r2SCAN+rVV10 gives the etch step (*O)SiF3 + HF(g) + HF(g) → *OH + HF(g) + SiF4(g) (HF breaking the last Si-O back bond, with a second HF as the proton's relay; once the site has reacted with 1 HF) on α-quartz SiO2(0001) slab terminated with 9.7 fluorine atoms per nm² (cell area 1.44 nm²) (remark: this method missed its lab check on barriers; a higher saddle may lie on the way; the saddle covers only a later part of the step) a relative TS energy (separated reactants = 0) of 0.60 eV. DFT (r2SCAN) predicts that an O atom (bonded to 2 In, 1 Ga and 1 Zn; 2.92 Å from the defect) at an O vacancy holding one H (charge +1; as H on metal; the missing O was bonded to 3 In and 1 Ga; nearest metals Ga at 1.9 Å, In at 2.2 Å, In at 2.4 Å, In at 2.6 Å and Ga at 3.6 Å) in amorphous InGaZnO4 (remark: not checked against measurements; a learned potential made the glass; without the cell's charged background, about 0.2 eV higher per unit of positive charge; with the core hole its sign may differ) has an initial-state contribution to the O 1s binding energy shift from the average over O atoms in the defect-free film of 0.47 eV and a ΔE_B(O 1s, initial state) with respect to the same site in the defect-free cell of 0.09 eV. HSE06 ΔSCF on r2SCAN+rVV10 geometries predicts that an N atom (in C3H10NSi; bonded to H and Si, and to 2 Zr of the surface) of reacted SiMe3(NHSiMe3) (split into C3H9Si (on O) and C3H10NSi (on Zr)) on bare m-ZrO2(-111) surface (surface coverage 0.75 nm⁻²) (remark: not checked against measurements; other products may be lower) has a core-level N 1s binding-energy shift (relative to N bonded to H and 2 Si in gaseous SiMe3(NHSiMe3)) of -1.16 eV. rev-vdW-DF2//r2SCAN+rVV10 gives the reaction [C2H5O]* + HfCl4 → Cl* + [C2H5O]HfCl3 at a full inhibitor layer of ethanol (bound by EtOH + OH* → C2H5O* + H2O; 5.6 per nm²), less one molecule per cell, on OH-covered Cu2O(100) (5.6 bridging OH per nm²), a model for native Cu oxide (surface cell area 1.43 nm²) (remark: not checked against measurements; in the adsorbed product the ligand only bridges to the surface; other bonds change too) an energy of the adsorbed products relative to the separated reactants of -0.42 eV. rev-vdW-DF2 with spin-orbit coupling predicts that a parallel bilayer of CdI2-type ZnCl2 on H-MoTe2 in AbA CaB stacking (sites lettered from the bottom, anions in capitals, strained to a common lattice) (remark: not checked against measurements) has a valence-band maximum (VBM) at K vs. vacuum above the slab of -4.819 eV, a share of the VBM partial charge density in layer 1 from the bottom of 100 %, a share of the VBM partial charge density in layer 2 from the bottom of 0.00 %, an E_C(K) − E_vac,top of -3.835 eV, a fraction of the CBM state localized on layer 1 from the bottom of 100 % and a fraction of the CBM state localized on layer 2 from the bottom of 0.00 %. harmonic transition-state theory on RPBE//rev-vdW-DF2 gives the reaction Ni(EtCp)2* → Ni(cyclo[C(CHCH3)CHCHCHCH])(EtCp)* + H* on Ni(111) (remark: the reactant is unbound in this method, so this means little) a log₁₀ of the forward rate constant k_f (s⁻¹) at 200 °C of 6.1, a log₁₀ of the forward rate constant k_f (s⁻¹) at 300 °C of 7.3 and a log₁₀ of the forward rate constant k_f (s⁻¹) at 400 °C of 8.2. hybrid DFT (HSE06) predicts that F on O's site next to N on O's site in α-Al2O3 (R-3c) (in its lowest form at each charge) (remark: the pair may not be bound; not checked against measurements) has a P_min (q = +2, E_F at VBM), lowest principal value of the elastic dipole tensor P_ij (P > 0 for expansion) of 3.3 eV, an elastic dipole P_mid (intermediate eigenvalue, positive for outward expansion of the crystal), charge +2, E_F = VBM of 5.4 eV and a highest principal component of the elastic dipole tensor, P_max (charge state +2, Fermi level at the valence band maximum, positive for expansion of the host) of 20.6 eV. hybrid DFT (HSE06) gives interstitial H in amorphous Ga-Zn oxide (Ga:Zn = 2:1) (168-atom sample no. 6, Fermi level at the conduction band minimum, against ½H2) (remark: a learned potential made the glass; not checked against measurements) an E_f at the most stable site (q = +1) of -0.23 eV and an E_form at the most stable site (q = -1, hydride only for q = -1) of 0.45 eV. r2SCAN on r2SCAN+rVV10 geometries predicts that Zr in place of Ga at the 180° domain wall on (21-30) in wurtzite GaN (an IDB* with a kink every 2½ cells, whose step moves those kinks, charge +1, one defect per 87 Å² of wall) (remark: not checked against measurements; uncorrected for its images' field, which can attract the wall) has an activation energy for the domain wall to step through the defect (easier direction) of 0.771 eV, a barrier to the wall stepping through the defect in the less favourable direction of 0.776 eV, a maximum cumulative energy rise as the domain wall passes the defect, easier direction of 1.272 eV and an E_a for domain-wall motion past the defect (overall, hard direction) of 1.296 eV. HSE06 on r2SCAN geometries gives an O atom (bonded to 3 In and 1 Ga at 1.91 to 2.36 Å) in amorphous In-Ga-O with In:Ga = 3:1 (quenched structure 1, no defects) (remark: such values missed their lab check; a learned potential made the glass) a C_Q (e²qQ/h) of ¹⁷O of 3.83 MHz. DFT (PBEsol) predicts that the Cu_Ni substitutional defect at the (110) twin boundary in MnP-type NiSi (area per solute atom of 0.68 nm²) (remark: not checked against measurements; the fracture surfaces are metastable) has a solute-induced change in the work of separation per solute atom in the Rice-Wang model, lowest-energy site on either fracture surface (negative = embrittling) of -0.52 eV. DFT (PBEsol) predicts that substitutional Al at the Ta site in an amorphous HfO2 stack between TaN(001) electrodes with 4.8 extra O/nm² (interface 1, first electrode layer from the oxide, 5 nitrogen and 1 oxygen neighbours, N = 8.0×10¹³ cm⁻²) (remark: one site in one model; only its sign was checked against measurements) has an electron barrier shift (positive for an increase in effective work function) of 0.03 eV. ωB97M-V//ωB97X-D3(BJ) predicts that the gas-phase DEA reaction SeI3 + e⁻ → SeI2 + I⁻ (remark: not checked against measurements) has a thermochemical threshold at 0 K of -2.77 eV. PBEsol ΔSCF on r2SCAN+rVV10 geometries predicts that a C atom (in C3H5O2; bonded to 3 H and C) of reacted EtCOOH (split into C3H5O2 (on Ti) and H (on Ti)) on bare TiN(100) surface (surface coverage 0.86 nm⁻²) (remark: not checked against measurements; other products may be lower; the hole is probably overscreened in this small cell; a charge-transfer final state, so the main line may lie higher) has a binding-energy shift of the C 1s photoelectron peak, vacuum-referenced by adding the adsorbate-free surface's work function, relative to C attached to 3 H and one C in gas-phase propanoic acid of -1.99 eV. r2SCAN+rVV10 predicts that a free-standing (100) film of 6 cation layers cut from rutile (P42/mnm) TiO2 (2×2 cell, with 1 NH3 taken up on each face per 54 Å² cell) (remark: not checked against measurements) has a cation layer 1–2 spacing (surface layer = 1, avg. of both sides) of 2.249 Å, a cation layer 2–3 spacing (surface layer = 1, avg. of both sides) of 2.336 Å and a cation layer 3–4 spacing (surface layer = 1, avg. of both sides) of 2.271 Å. RPBE//r2SCAN+rVV10 predicts that the reaction C2H2(g) → C2H2* (addition to dangling bonds; one C atom bonds to each site) at two neighbouring atoms of a step's edge (bare Si and bare Si) on Si(001)-(2×1):H surface with SB steps of the nonrebonded type, bare only at the reaction site (4.73 nm² supercell) (remark: r2SCAN+rVV10 missed its lab check on barriers; a spin crossing wasn't calculated) has an activation barrier relative to the adsorbed state of -0.03 eV, a saddle-point energy relative to the separated reactants of -0.35 eV, a ΔE‡_rev of 2.33 eV and an energetic span δE, max(E_j − E_i) with state j after state i of 0.00 eV. RPBE//r2SCAN+rVV10 gives the etch reaction ScF3(s) + 2 CO(g) → ScF3(CO)2(g) of bulk solid ScF3 (Pm-3m) (remark: only r2SCAN+rVV10 has a lab check's verdict) a net reaction energy per atom removed of 1.74 eV. r2SCAN+rVV10//rev-vdW-DF2 gives CH3OH* dissociation to CH2OH* + H* on Si-terminated RhSi(011), a MnP-type structure indexed with b < a < c (remark: the same calculation in rev-vdW-DF2 missed its lab check) an intrinsic activation energy of the surface step, from the adsorbed reactant of 1.49 eV and a saddle-point energy with respect to the gaseous reactant of 0.45 eV. one-shot HSE06 on r2SCAN+rVV10 orbitals and geometries predicts that an M-phase (P21/c) HfO2 (-111) film with 5 layers of metal ions and vacuum on both sides (adsorbate density 4 H2O/44 Å² on each face) (remark: not checked against measurements; some molecules are loosely bound and turn easily; sensitive to the arrangement of H; the k-mesh can miss a band edge) has an ionization potential (IP) at the face with the higher vacuum level of 6.24 eV, an ionisation energy I measured to the lower of the slab's two vacuum levels of 6.17 eV, an electron affinity E_ea of the termination with the higher vacuum energy of 0.67 eV, a χ (surface with lower E_vac) of 0.60 eV and a calculated band gap E_g (counting any surface states) of 5.57 eV. optB88-vdW//rev-vdW-DF2 predicts that CH2N* dissociation to CH2* + N* at the (321) surface of molybdenum (remark: not checked against measurements) has a reaction energy with each species adsorbed separately of -0.20 eV. rev-vdW-DF2 gives H scission step BH2OC(CF3)(CHC(CF3)(O))* → BHOC(CF3)(CHC(CF3)(O))* + H* on the (0001) facet of Ru (remark: DFT didn't follow the whole path) a B-H separation at the saddle point for the dissociating bond of 1.47 Å, a magnitude of the imaginary frequency at the transition state in the rigid-slab approximation of 33 cm-1, a Bader charge on the adsorbate in the transition state (net) of -1.16 e and a ZPVE correction to the forward barrier height of -0.03 eV. DFT (r2SCAN) predicts that a Si dangling bond (backed by two Si and one O) with P in place of the Si near the interface of La-doped HfO2/SiO2 on Si(001) (0.4 Å into the Si from interface 4, the lower (001) face of Si against SiO2) (remark: one site in one model; shallow levels aren't counted) has a charge state of lowest formation energy over the whole Si band gap of 0.00 e. HSE06 (relaxed in HSE06) gives the F dopant at the O site of amorphous In-Zn-O with cation ratio In:Zn = 2:1 (in place of an O atom that was bonded to Zn at 1.96 and 2.04 Å and In at 2.13 and 2.20 Å, Fermi level at the bottom of the conduction band, with 1/2 F2 and 1/2 O2 as references) (remark: a learned potential made the glass; not checked against measurements; one site in one model) an E^f (q = +1) of -1.20 eV. ωB97M-V/C-PCM//B3LYP-D4 predicts that OH⁻ attack on a Si(OH)2F-OSiH3 cluster representing SiO2 with Si–O bond rupture in aqueous medium (2 additional explicit water molecules, 1 M etchant, associative mechanism) (remark: this method missed its lab check; the change with temperature is unreliable) has a common logarithm of the transition-state theory (TST) rate per bond per second in 1 molar etchant at 80 °C of 5.1.